Cd3HgSe4 in P-43m by DFT (r2SCAN) -> highest zone-centre vibration of the computed cell 180.7 cm⁻¹, energy of mixing from CdSe and HgSe in the F-43m structure 3.444 meV/atom
tetragonal IrCu3Al8 in P422, No. 89 by DFT-LDA (remark: doubtful: the cell and its end members may not have kept one structure) -> energy of mixing from Al2Cu and Al2Ir in the I4/mcm structure -2.029 meV/atom
rhombohedral Y5B in R-3m, No. 166 by DFT (r2SCAN) -> density of states within about 0.2 eV of the Fermi level 1.499 states/eV per atom, elastic constant C11 42.41 GPa, elastic constant C12 52.54 GPa, elastic constant C13 21.92 GPa, elastic constant C33 78.29 GPa, elastic constant C44 14.68 GPa
cubic PbRhHfLi in F-43m, No. 216 by PET-OMAD-S+D3(BJ) (machine-learned potential) -> shear modulus (Hill average) 56.31 GPa, Young's modulus (Hill average) 148.9 GPa, elastic constant C11 183.3 GPa, elastic constant C12 117.2 GPa, elastic constant C44 80.47 GPa, Poisson's ratio (Hill average) 0.322
tetragonal Ru2MoV3 in P4/mmm, No. 123 by PET-OMAD-S (machine-learned potential) -> bulk modulus 240 GPa
Al3BP3As in Pmm2 by DFT-LDA -> volume 18.1 Å³ per atom
tetragonal NaCs2AsBr2Cl4 in I4/mmm, No. 139 by DFT (PBEsol) -> volume 30.2 Å³ per atom
tetragonal Al3Cu3NbTa in P4mm, No. 99, (001)-plane biaxial strain: -3% by DFT (r2SCAN) -> density of states within about 0.2 eV of the Fermi level 0.466 states/eV per atom, energy relative to the unstrained cell 19.71 meV/atom, mean in-plane stress, positive in tension -7.741 GPa
tetragonal Al2CuAuSe4 in I-4, No. 82, applied [100]–[001] shear of +1.12% by DFT (PBEsol) -> lowest optical phonon at the zone centre (negative if imaginary) 19.99 cm⁻¹
orthorhombic ordered Sn0.5Ge0.2Si0.3 in Imm2, No. 44 by PET-MAD-S 1.6 (machine-learned potential) -> bulk modulus 55 GPa
orthorhombic Ni6ZrHf2Mg3 in Immm, No. 71 by DFT (PBEsol) -> formation energy -0.34 eV per atom
Hf2Nb2N3 in I4/mmm by DFT-LDA -> density of states within about 0.2 eV of the Fermi level 0.441 states/eV per atom
hexagonal AlAuLa in P-62m, No. 189, lattice parameters set to LaNiAl values by DFT (r2SCAN) -> mean distance to the nearest neighbour 2.778 Å, mean distance from the Au site to its first shell of neighbours 2.838 Å
rhombohedral Rh3IrYCa in R3m, No. 160, applied [0001]–[1-100] shear of +1.2% by DFT (PBEsol) -> calculated band gap 0.00 eV
hexagonal Ti4AsN2S in P-6m2, No. 187 by DFT (r2SCAN) -> density of states within about 0.2 eV of the Fermi level 0.348 states/eV per atom
tetragonal IrCo3Nb4 in I4/mmm, No. 139 by DFT (PBEsol) (remark: without LO-TO splitting) -> highest zone-center phonon 278 cm⁻¹